tetragonal Sr₂Pd₄ZnSi₃ [P4̄m2] / vdW-DF3-opt2 (remark: doubtful: it includes the strain energy of another functional's geometry) / ΔH_f: -0.72 eV atom⁻¹
C40 TiSi2 [P6222] / vdW-DF-cx (remark: doubtful: it includes the strain energy of another functional's geometry) / ΔH_f: -0.63 eV atom⁻¹; vs expt.: TiSi2 (Fddd): formation enthalpy -42.9 kcal/mol (298 K)